First-principles data

Compound & Space group & System & Theory & Total magnetic moment per atom [Bohr magnetons per atom] \\
\hline
Zn3CoF8 & C2/m & - & GGA-PBEsol & 0.2 \\
(110)-oriented tetragonal FeNiCu2 surface & P4mm, No. 99 & 7.1 Å thick film & GGA-PBEsol & 0.8 \\